[HSE06 ΔSCF on r²SCAN geometries] rhombohedral perovskite LaAlO3, N_O–Sr_La, charge +2, atom: Sr with 11 O at 2.54 to 3.04 Å, 1 N at 2.64 Å and 2 Al at 3.16 to 3.21 Å, part of the defect (remark: such values missed their lab check, which had only other elements): Sr 3d XPS chemical shift vs. Sr on the La site (q = -1) = 0.55 eV